r2SCAN+rVV10 gives amorphous In40Zn29Ga16Mg15 oxide (remark: a learned potential made the glass) a mass per unit volume of 5.832 g/cm^3, an E-modulus of 101.280 GPa, an average cation coordination number of 4.818, a bond length (mean) of 2.054 angstrom and an E_form of -1.896 eV per atom.
DFT-HSE06 gives arsenic incorporated on the hafnium site in amorphous Al25Hf12.5O62.5 (site-to-site average) (remark: this method missed its lab check; a learned potential made the glass) a vertical charge transition level above the VBM, charge +1 to 0 of 5.19 eV, a +1 → 0 charge transition level below the conduction band bottom, atoms fixed in the relaxed structure of charge state +1 of 0.54 eV, a vertical charge transition level above the VBM, charge 0 to +1 of 0.84 eV, a 0 → +1 charge transition level below the conduction band bottom, atoms fixed in the relaxed structure of charge state 0 of 4.89 eV, a vertical charge transition level above the VBM, charge 0 to -1 of 3.87 eV and a 0 → -1 charge transition level below the conduction band bottom, atoms fixed in the relaxed structure of charge state 0 of 1.86 eV.
r2SCAN+rVV10 gives amorphous 61.3HfO2·15.6Al2O3·23.1SiO2 (remark: a learned potential made the glass; this method failed its lab check; its conductivities tend to be low) an AF thermal conductivity at 600 K of 0.902 W/mK.
r2SCAN+rVV10 gives amorphous Sb26Te74 (remark: a learned potential made the glass) a phonon heat capacity Cv(100 K) in the harmonic approximation of 0.170 J/(g K), a phonon heat capacity Cv(150 K) in the harmonic approximation of 0.184 J/(g K), a phonon heat capacity Cv(200 K) in the harmonic approximation of 0.190 J/(g K), a phonon heat capacity Cv(250 K) in the harmonic approximation of 0.193 J/(g K), a phonon heat capacity Cv(300 K) in the harmonic approximation of 0.194 J/(g K) and a phonon heat capacity Cv(400 K) in the harmonic approximation of 0.196 J/(g K).
DFT-HSE06 gives chromium incorporated on the silicon site in amorphous Al25Si12.5O62.5 (remark: this method missed its lab check; a learned potential made the glass; HSE06 spreads holes too much in silica; often inside a band) a trap level σ over sites (vertical transition 0 → +1, energies from Ev) of 0.23 eV and a trap level σ over sites (vertical transition -1 → -2, energies from Ev) of 0.45 eV.
r2SCAN+rVV10 gives amorphous Ge33Sb20Se47 (remark: a learned potential made the glass; this method failed its lab check; its conductivities tend to be low) an AF thermal conductivity at 100 K of 0.161 W/mK, an AF thermal conductivity at 150 K of 0.171 W/mK, an AF thermal conductivity at 200 K of 0.175 W/mK, an AF thermal conductivity at 250 K of 0.177 W/mK, an AF thermal conductivity at 400 K of 0.179 W/mK and an AF thermal conductivity at 500 K of 0.180 W/mK.
r2SCAN+rVV10 gives amorphous Si8B68N24 (mass density 2.803 g cm⁻³) (remark: a learned potential made the glass) an E-modulus of 390.513 GPa, an average number of nearest neighbors per atom of 4.650, a bond length (mean) of 1.730 angstrom, an E_form of -0.235 eV per atom and a hydrostatic pressure P of 3.297 GPa.
r2SCAN+rVV10 predicts that amorphous 29.9La2O3·46.8HfO2·23.4SiO2 (remark: a learned potential made the glass) has a high-frequency dielectric constant of 3.87 and an ε_static of 20.9.